DFT results

| formula | case | theory | maximum harmonic vibrational wavenumber [cm^-1] |
|---|---|---|---|
| aqueous [Sr(HSO4)(H2O)7]⁺ | square antiprismatic, singlet, ligand bound by 1 sulfuryl O, protonated at sulfuryl O; ligand, in any protonation state: sulfate | B3LYP-D4/C-PCM with no outer waters | 3850 |
| aqueous [Ce(H3SiO4)2(OH)(H2O)4] | distorted capped trigonal prismatic, doublet, ligand bound by 2 O, protonated at O ×6; ligand, in any protonation state: silicate | B3LYP-D4/C-PCM with no outer waters | 3846 |
| Ge(HPO₄)(H₂PO₄)(OH)₃(H₂O)²⁻ ion in water solution | octahedral, singlet, ligand bound by 2 phosphoryl O, protonated at phosphoryl O ×3; ligand, in any protonation state: phosphate | B3LYP-D4/C-PCM with no outer waters | 3806 |
| aqueous [Ti(C6H4O2)(H2O)4]⁺ | octahedral, doublet, ligand bound by 2 phenolic O; ligand, in any protonation state: catecholate | B3LYP-D4/C-PCM with no outer waters | 3824 |
| WO₂(C₆H₅O)(OH)₂⁻ (aq) | trigonal bipyramidal, singlet, ligand bound by 1 phenolic O; ligand, in any protonation state: phenolate | B3LYP-D4/C-PCM with no outer waters | 3796 |
| [Co(C₂H₇O₇P₂)(H₂O)₄]²⁺ in aqueous solution | octahedral, singlet, ligand bound by 2 phosphoryl O, protonated at alcohol O and phosphoryl O ×3; ligand, in any protonation state: 1-hydroxyethane-1,1-diphosphonate | B3LYP-D4/C-PCM with no outer waters | 3769 |
| [Sr(H₃SiO₄)(OH)(H₂O)₆](aq) | distorted dodecahedral, singlet, ligand bound by 1 OH, protonated at O ×2 and coordinated O; ligand, in any protonation state: silicate | B3LYP-D4/C-PCM with no outer waters | 3850 |